First-principles data

## GeBi₃SbSe₇ [P3m1]
BLYP results
remark: doubtful: it includes the strain energy of another functional's geometry
heat of formation: -0.27 eV/atom

## K2PbCuBr6 [Fm-3m]
SevenNet-0 (machine-learned potential) results
heat of formation: -1.15 eV/atom

## Ta2MoHg [Fm-3m]
PET-OMAD-S (machine-learned potential) results
heat of formation: 0.26 eV/atom

## Mg₆SSe₃Te₂ [P3m1]
r²SCAN results
heat of formation: -1.33 eV/atom

## Ni₂Pd₄Fe₃Si₃ [P3̄m1]
AM05 results
remark: doubtful: it includes the strain energy of another functional's geometry
heat of formation: -0.31 eV/atom

## InAsO₄ [P3₁21]
vdW-DF-cx results
remark: doubtful: it includes the strain energy of another functional's geometry
heat of formation: -1.20 eV/atom
measured: InAsO4 (phase not stated): formation enthalpy = -233.8 kcal/mol (298 K)

## HfS₂O₆ [Pa3̄]
LDA results
remark: doubtful: it includes the strain energy of another functional's geometry
heat of formation: -2.29 eV/atom

## CrP2 [P6/mmm]
RPBE results
remark: not the ground state; doubtful: it includes the strain energy of another functional's geometry
heat of formation: 0.55 eV/atom

## Zr₂Ag [Fd3̄m]
MACE-MPA-0 (machine-learned potential) results
heat of formation: 0.03 eV/atom

## rock-salt BaTe [Fm-3m]
MACE-MPA-0 (machine-learned potential) results
heat of formation: -1.81 eV/atom
measured: formation enthalpy = -269.6 kJ/mol

## Zr₄Se₇S, atomically thin sheet
PET-OMat-S (machine-learned potential) results
heat of formation: -1.24 eV/atom

## Co₄MoTi [F4̄3m]
PBEsol results
heat of formation: -0.14 eV/atom

## Ta3Nb2N5 [Amm2]
PET-OMAD-S (machine-learned potential) results
heat of formation: -1.36 eV/atom

## Ta2C [Fd-3m]
r²SCAN results
heat of formation: -0.54 eV/atom
measured: Ta2C (hexagonal): formation enthalpy = -202.9 kJ/mol, or -0.701 eV/atom (298 K)

## Al₂YLaO₆ [P4/mmm]
TPSS results
remark: doubtful: it includes the strain energy of another functional's geometry
heat of formation: -3.39 eV/atom

## Pd₅Hf [F4̄3m]
optB88-vdW results
remark: doubtful: it includes the strain energy of another functional's geometry
heat of formation: -0.40 eV/atom

## B20 MnSi [P213]
PET-OMat-S (machine-learned potential) results
heat of formation: -0.49 eV/atom
measured: formation enthalpy = -60 kJ/mol

## Ni₂GeSi [Pmn2₁]
LDA results
remark: doubtful: it includes the strain energy of another functional's geometry
heat of formation: -0.49 eV/atom

## AlIn₂Sb₂As [P3m1]
PBE results
heat of formation: -0.19 eV/atom

## Na2PdI6 [Fm-3m]
r²SCAN results
heat of formation: -0.78 eV/atom

## AgEuHfWO6 [F-43m]
r²SCAN results
remark: doubtful: it includes the strain energy of another functional's geometry
heat of formation: -2.64 eV/atom

## Zr₂SrCaO₆ [P4/mmm]
MACE-MPA-0 (machine-learned potential) results
heat of formation: -3.29 eV/atom

## GaIn₃P₂As₂ [Pmm2]
PBEsol results
heat of formation: -0.22 eV/atom

## Sn2GeGa5 [P3m1]
PBEsol results
heat of formation: 0.11 eV/atom